Calculations on O vacancy in the vicinity of the a-In3GaZn2O8/a-Al2O3 interface (1.3 Å into the amorphous In3GaZn2O8 from interface 1, total charge +1, reaction: H in the O vacancy → the vacancy + H on a nearby anion) with r2SCAN + harmonic transition-state theory (remark: one path at one site in one model; only H's modes are counted; no tunnelling; not checked against measurements) yield a deuterium kinetic isotope effect (kH/kD) on the forward rate constant at 125 °C of 1.7, a deuterium kinetic isotope effect (kH/kD) on the forward rate constant at 400 °C of 1.5, a kH/kD for the reverse reaction at 125 °C of 3.5 and a kH/kD for the reverse reaction at 400 °C of 2.1.

Calculations on a regular Si-Si bond near the interface of SiO2 on Si0.75Ge0.25(001) strained to Si (1.6 Å into the Si0.75Ge0.25 from interface 1, total charge 0, reaction: Si-Si + NH3 → Si-NH2 + H-Si) with r2SCAN + harmonic transition-state theory (remark: one path at one site in one model; the start differs between HSE06 and r2SCAN; only H's modes are counted; no tunnelling; not checked against measurements) yield a deuterium kinetic isotope effect (kH/kD) on the forward rate constant at 125 °C of 4.5 and a deuterium kinetic isotope effect (kH/kD) on the forward rate constant at 400 °C of 2.6.

Calculations on three-coordinated Si defect (2 × Si, 1 × O neighbors) near the interface of Si(001) with a SiO2/HfO2 stack, SiO2 next to the Si (0.5 Å into the Si from interface 4, the lower (001) face of Si against SiO2, total charge 0, reaction: Si• + H2 → Si-H + H) with r2SCAN + harmonic transition-state theory (remark: one path at one site in one model; the released atom ends up bonded, not free; only H's modes are counted; no tunnelling; the same calculation in HSE06 missed its lab check) yield a deuterium kinetic isotope effect (kH/kD) on the forward rate constant at 125 °C of 4.8 and a deuterium kinetic isotope effect (kH/kD) on the forward rate constant at 400 °C of 2.8.

Calculations on O-vacancy defect near the interface between Si4O5N2 and Si(001) (0.8 Å into the amorphous Si4O5N2 from interface 1, total charge 0, reaction: among the atoms of Si-Si + H2, a step that breaks H-H and forms Si-H and Si-H) with r2SCAN + harmonic transition-state theory (remark: one path at one site in one model; a more direct path may be much lower; only H's modes are counted; no tunnelling; not checked against measurements) yield a deuterium kinetic isotope effect (kH/kD) on the forward rate constant at 125 °C of 2.3, a deuterium kinetic isotope effect (kH/kD) on the forward rate constant at 400 °C of 2.1, a kH/kD for the reverse reaction at 125 °C of 2.6 and a kH/kD for the reverse reaction at 400 °C of 1.9.

With r2SCAN + harmonic transition-state theory, we obtain for an O vacancy near the interface of SiO2 on Si(001) (model 2) (0.3 Å into the amorphous SiO2 from interface 1, total charge 0, reaction: Si-Si + H2O → Si-OH + H-Si) (remark: one path at one site in one model; the bonds that change differ from those named; only H's modes are counted, with one too many at the saddle; no tunnelling; not checked against measurements) a deuterium kinetic isotope effect (kH/kD) on the forward rate constant at 125 °C of 1.2, a deuterium kinetic isotope effect (kH/kD) on the forward rate constant at 400 °C of 1.1, a kH/kD for the reverse reaction at 125 °C of 0.5 and a kH/kD for the reverse reaction at 400 °C of 0.7.

Calculations on O vacancy in the vicinity of the a-InGa3Zn2O8/a-HfO2 interface (6.3 Å into the amorphous InGa3Zn2O8 from interface 2, total charge +2, reaction: H in the O vacancy + H on a nearby anion → the vacancy + H2) with r2SCAN + harmonic transition-state theory (remark: one path at one site in one model; may include a change elsewhere in the stack; only H's modes are counted, with one too many at the saddle; no tunnelling; not checked against measurements) yield a deuterium kinetic isotope effect (kH/kD) on the forward rate constant at 125 °C of 2.0, a deuterium kinetic isotope effect (kH/kD) on the forward rate constant at 400 °C of 1.3, a kH/kD for the reverse reaction at 125 °C of 1.3 and a kH/kD for the reverse reaction at 400 °C of 1.2.

With r2SCAN + harmonic transition-state theory, we obtain for an N(Si)2 dangling-bond defect near the interfaces of Si3N4 with the polar faces of GaN (2.4 Å into the amorphous Si3N4 from interface 2, the N face, (000-1), of GaN against Si3N4, total charge 0, reaction: N• + H2 → N-H + H) (remark: one path at one site in one model; the released atom ends up bonded, not free; only H's modes are counted; no tunnelling; not checked against measurements) a deuterium kinetic isotope effect (kH/kD) on the forward rate constant at 125 °C of 4.1 and a deuterium kinetic isotope effect (kH/kD) on the forward rate constant at 400 °C of 2.6.

With r2SCAN + harmonic transition-state theory, we obtain for a regular O atom near the interface of amorphous SiO2 on amorphous InGaZnO4 (model 2) (3.4 Å into the amorphous InGaZnO4 from interface 2, total charge +1, reaction: O-H → H on another O, sought towards the channel's middle) (remark: one path at one site in one model; only H's modes are counted; no tunnelling; not checked against measurements) a deuterium kinetic isotope effect (kH/kD) on the forward rate constant at 125 °C of 3.8 and a deuterium kinetic isotope effect (kH/kD) on the forward rate constant at 400 °C of 2.4.

Calculations on the oxygen vacancy near the interface between Al2O3 and Ga-terminated GaAs(001) (0.1 Å into the amorphous Al2O3 from interface 1, the upper cation-terminated (001) face of GaAs against Al2O3, total charge +1, reaction: H in the O vacancy → the vacancy + H on a nearby anion) with r2SCAN + harmonic transition-state theory (remark: one path at one site in one model; only H's modes are counted; no tunnelling; not checked against measurements) yield a deuterium kinetic isotope effect (kH/kD) on the forward rate constant at 125 °C of 1.7 and a deuterium kinetic isotope effect (kH/kD) on the forward rate constant at 400 °C of 1.5.